First-principles data

Compound & System & Functional & Remark & Result \\
\hline
H-terminated Si(001)-(2×1) stepped surface whose SB step edges are rebonded & reaction Si2H6(g) + H* → Si2H5* + H2(g) (exchange with a surface group; the molecule's Si atom gives one of its own H atoms to the leaving group, and takes the surface's) at a surface Si atom that is rebonded to a step, 4.73 nm² surface cell & ωB97M-V//r²SCAN+rVV10 & not checked against measurements & E$_{ads}$ of the unreacted molecule (negative = bound) -0.53 eV; E(separated products) − E(separated reactants) -0.28 eV; reaction energy from separated reactants to adsorbed products, before desorption -0.37 eV; energy of desorption of the gaseous product 0.09 eV \\
amorphous phase of In-Ga-Zn-O with 5:1:6 cation stoichiometry & O atom (bonded to 2 In and 1 Zn at 1.96 to 2.12 Å), no defects, quench #3 & r²SCAN with semicore states & such values missed their lab check; a learned potential made the glass & C_Q(¹⁷O) 5.41 MHz \\
ZnF$_{2}$(110) surface & reaction Zn(HCOO)* + F* → Zn vacancy + ZnF(HCOO)(g) at a top Zn atom (originally bonded to 5 F), 1.65 nm² surface cell & rev-vdW-DF2//r²SCAN+rVV10 & not checked against measurements & desorption energy (E$_{des}$) of the etch product 3.50 eV \\
methyl-terminated amorphous SiO$_{2}$ with residual OH (2.8 Si-CH$_{3}$ and 1.4 OH per nm²), a model of SiOCH & PCl3 adsorbed, 1.45 nm² supercell & rev-vdW-DF2//r²SCAN+rVV10 & not checked against measurements; one patch of a glass that a learned potential made; the slab may have a lower form & energy of molecular adsorption, with negative values meaning bound -0.48 eV \\
five-coordinate site of α-AlF$_{3}$(01$\bar{1}$2) & reaction Al* + 3 F* + 3 Sn(acac)2(g) → Al vacancy + Al(acac)3(g) + 3 SnF(acac)(g) at a top Al atom (originally bonded to 5 F), 1.92 nm² surface cell & HSE06-D3(BJ)//r²SCAN+rVV10 & r2SCAN+rVV10 missed its lab check on which materials etch & ΔE$_{overall}$ per atom removed 3.37 eV \\
aqueous cleavage of the Si-O bond of Si(OH)3-OC2H5 (a cluster model of deposited SiO2) by HF2⁻ & 3 additional explicit water molecules, 1 M etchant, associative mechanism & r²SCAN-D4/SMD//B3LYP-D4 & this method missed its lab check; the change with temperature is unreliable & log10 of the pseudo-first-order Eyring rate constant per bond in s⁻¹ at 80 °C and 1 mol/L etchant 4.6 \\
N on O's site in amorphous InGaZnO4 & mean over 4 sites with 2 Ga + 1 Zn around the replaced O & HSE06 & a learned potential made the glass; not checked against measurements, and a related check on crystals missed; a single hole may be bound too weakly & (−/0) charge transition level below the CBM 0.66 eV; (−/0) charge transition level above the VBM 1.88 eV \\
otherwise bare Si(001)-2×1 with a single-atomic-layer Ge termination & reaction In(CH3)2* → InCH3* + CH3* (decomposition of an adsorbed fragment; the group's CH3 moves to a surface Ge atom that is three or more bonds from its site, and its In atom bonds to a surface Ge atom that is two bonds from its site) at the two atoms of one dimer (Ge-In(CH3)2 and Ge-CH3), 2.36 nm² surface cell & HSE06-D3(BJ)//r²SCAN+rVV10 & r2SCAN+rVV10 missed its lab check on barriers; a state with two lone dangling bonds may have a lower, spin-polarized form & barrier height 0.16 eV \\